Simulation summary

Within r2SCAN+rVV10, CaPb3Br8 (#166) is found to have a hole effective mass in the ab plane of 1.2 mₑ and an effective hole mass along the crystallographic c axis of 1.8 mₑ.